First-principles data

When CuAgMoTe4 (#16) is calculated with hybrid DFT (HSE06) (remark: doubtful: it includes the strain energy of another functional's geometry), the mixing energy relative to Cu2MoTe4 and Ag2MoTe4 in the P-42m structure is -1.402 meV per atom.